Q: What does PBEsol on HSE06 geometries give for an O vacancy with added N (charge -1; 5.3 Å into the amorphous Al2O3 from the interface; nearest its centre are N at 0.0 Å, Al at 1.8 Å and Al at 1.8 Å) in a stack of a-Al₂O₃/a-InGaZn₄O₇ stack (remark: atoms' shifts narrowly missed their lab check; one small model of the interface)?
A: The defect-induced O 1s core-level binding-energy shift without final-state effects, for an individual atom 3.1 Å from the defect centre is -0.44 eV, the defect-induced O 1s core-level binding-energy shift without final-state effects, for an individual atom 3.2 Å from the defect centre is -0.31 eV and the defect-induced O 1s core-level binding-energy shift without final-state effects, for an individual atom 3.3 Å from the defect centre is -0.47 eV.

Task: estimate the PBEsol on HSE06 geometries result for C on O's site with added H (charge +7; 4.5 Å into the amorphous InGaZnO4 from the interface; nearest its centre are O at 1.2 Å, C at 1.8 Å and H at 1.8 Å) in a stack of a-SiO₂/a-InGaZnO₄ stack (remark: atoms' shifts narrowly missed their lab check; one small model of the interface; includes a wider rearrangement of the stack; an unsure alignment; atoms move off their sites).
Answer: defect-induced O 1s core-level binding-energy shift without final-state effects, for an individual atom 4.3 Å from the defect centre 0.79 eV, defect-induced O 1s XPS binding energy shift in the initial-state approximation for the one atom of the lower-valued of 2 types located 4.4 Å from the center of the defect -0.32 eV, initial-state O 1s BE shift due to the defect for the atom with the higher of 2 distinct values 4.4 Å from its center 1.22 eV, defect-induced Ga 2p core-level binding-energy shift without final-state effects, for an individual atom 4.6 Å from the defect centre 0.73 eV and defect-induced O 1s core-level binding-energy shift without final-state effects, for an individual atom 4.7 Å from the defect centre 1.37 eV

Task: estimate the PBEsol on HSE06 geometries result for an O vacancy (charge 0; 0.6 Å into the amorphous In3GaZn2O8 from the interface; nearest its centre are Al at 1.6 Å, In at 1.8 Å and Ga at 2.4 Å) in a stack of a-Al₂O₃/a-In₃GaZn₂O₈ stack (remark: atoms' shifts narrowly missed their lab check; one small model of the interface).
Answer: defect-induced O 1s core-level binding-energy shift without final-state effects, for an individual atom 2.7 Å from the defect centre 0.25 eV, defect-induced O 1s core-level binding-energy shift without final-state effects, for an individual atom 2.9 Å from the defect centre 0.03 eV, defect-induced O 1s core-level binding energy shift (initial-state approximation, mean of 2 atoms at 3.0 Å from the defect centre) 0.01 eV, defect-induced Al 2p core-level binding-energy shift without final-state effects, for an individual atom 3.0 Å from the defect centre 0.33 eV, defect-induced Al 2p core-level binding-energy shift without final-state effects, for an individual atom 3.1 Å from the defect centre -0.03 eV and defect-induced O 1s core-level binding-energy shift without final-state effects, for an individual atom 3.1 Å from the defect centre 0.38 eV

Q: What does PBEsol on HSE06+D3(BJ) geometries give for an O vacancy with added H (charge +1; 1.9 Å into the amorphous HfO2 from the interface; nearest its centre are H at 0.0 Å, Hf at 2.2 Å and Hf at 2.2 Å) in a stack of a-HfO₂ on monolayer WSe₂ (remark: atoms' shifts narrowly missed their lab check; one small model of the interface)?
A: The initial-state O 1s BE shift due to the defect for the atom with the higher of 2 distinct values 3.9 Å from its center is 0.55 eV, the defect-induced O 1s core-level binding-energy shift without final-state effects, for an individual atom 4.1 Å from the defect centre is 0.31 eV and the defect-induced Se 3d core-level binding-energy shift without final-state effects, for an individual atom 4.2 Å from the defect centre is 0.12 eV.